BaGe (space group Cmcm), +2% uniaxial strain along [100] / DFT-PBE / density of states within about 0.2 eV of the Fermi level: 0.323 states/eV per atom / mean Fermi velocity: 3.510 10⁵ m/s / energy relative to the unstrained cell: 2.005 meV/atom / uniaxial stress, positive in tension: 1.004 GPa
trigonal In3B5N8 (space group P3m1) / r2SCAN+D3(BJ)-ATM+SOC / calculated band gap: 0.00 eV
trigonal K3NaAg8 (space group P3m1) / PET-OMat-S (machine-learned potential) / lowest optical phonon at the zone centre (negative if imaginary): 39.11 cm⁻¹
tetragonal Au2PdIn (space group P4/mmm), biaxial ε∥ = -3%, (001) plane / PET-MAD-S 1.6 (machine-learned potential) / lowest optical phonon at the zone centre (negative if imaginary): 55.28 cm⁻¹
CoRhAs (space group P-62m), at 2 GPa / DFT-PBEsol / lattice constant a: 6.271 Å / lattice constant c: 3.500 Å / density: 9.896 g/cm³ / mean distance to the nearest neighbour: 2.385 Å / shortest distance from As to its first shell of neighbours: 2.331 Å / longest distance from As to its first shell of neighbours: 2.605 Å
SnTeSe, sheet / DFT-PBEsol / work function: 5.13 eV
rhombohedral Cu3TeS3Cl (space group R3m), biaxial ε∥ = +0.5%, (11-20) plane / PW91 / mean electron effective mass: 0.38 electron masses
Ge2As2S2Te3 (space group Cm) / PET-OMat-S (machine-learned potential) / formation energy: -0.04 eV per atom
tetragonal Ti2Ag (space group I4/mmm) / optB88-vdW / density of states within about 0.2 eV of the Fermi level: 0.812 states/eV per atom / mean Fermi velocity: 3.050 10⁵ m/s
tetragonal K5Sr2Bi3 (space group I4/mmm) / DFT-PBE / density: 3.686 g/cm³ / mean distance to the nearest neighbour: 3.629 Å / lattice constant a: 5.844 Å / lattice constant c: 26.33 Å / mean distance from the Bi site to its first shell of neighbours: 3.728 Å
AlAs, biaxial ε∥ = -1%, (111) plane / DFT-PBE / lattice constant a: 5.701 Å / density: 3.654 g/cm³ / mean distance to the nearest neighbour: 2.465 Å / shortest distance from Al to its first shell of neighbours: 2.465 Å / longest distance from Al to its first shell of neighbours: 2.479 Å / strain normal to the (111) plane: 0.502 % [observed: unstrained AlAs (zincblende, F-43m): a = 5.62 Å (298 K), density = 3.7 g/cm³ (298 K)]
cubic Cr21Fe2C6 (space group Fm-3m) / DFT-PBE / volume: 10.1 Å³ per atom
β-Ge3N4 (space group P63/m), -2.4% biaxial strain in the (0001) plane / HSE06@PBE / calculated band gap: 3.94 eV
rock-salt TiN (space group Fm-3m) / WC / density of states within about 0.2 eV of the Fermi level: 0.416 states/eV per atom / mean Fermi velocity: 7.120 10⁵ m/s
In4As3Sb (space group Amm2) / DFT-PBEsol (remark: doubtful) / shear modulus (Hill average): 23.88 GPa / Young's modulus (Hill average): 62.05 GPa / Poisson's ratio (Hill average): 0.299 / Vickers hardness (empirical estimate): 3.607 GPa / longitudinal speed of sound in a polycrystal: 3.853 km/s / transverse speed of sound in a polycrystal: 2.064 km/s
MgGe2ZrO5 (space group P3m1), +1.5% biaxial strain in the (0001) plane / r2SCAN+rVV10 / lowest optical phonon at the zone centre (negative if imaginary): 17.64 cm⁻¹
monoclinic TiNbO4 (space group P2_1) / MACE-MPA-0 (machine-learned potential) / volume: 10.7 Å³ per atom
Ga2B2N3As (space group Pmm2), at 4 GPa / rev-vdW-DF2 / mean electron effective mass: 0.46 electron masses
Sn2Si3Ge5 (space group R3m), +1.5% uniaxial strain along [0001] / PET-OMAD-S (machine-learned potential) / energy relative to the unstrained cell: 1.745 meV/atom / uniaxial stress, positive in tension: 1.546 GPa
stannite Cu2HgGeS4 (space group I-42m), -2% biaxial strain in the (001) plane / DFT-r2SCAN / energy relative to the unstrained cell: 4.576 meV/atom / mean in-plane stress, positive in tension: -1.778 GPa
rhombohedral CaAl2ZrO6 (space group R32) / DFT-r2SCAN / volume: 9.8 Å³ per atom
trigonal MoZr2CN2 (space group P3m1), pressure: 6 GPa / DFT-PBE / volume: 11.4 Å³ per atom
rhombohedral HfZrTiSe6 (space group R3) / PBE+D3(BJ) / volume: 23.0 Å³ per atom
hexagonal HfV5N6 (space group P-6m2), using the HfNb5N6 cell parameters / DFT-PBE / density of states within about 0.4 eV of the Fermi level: 0.543 states/eV per atom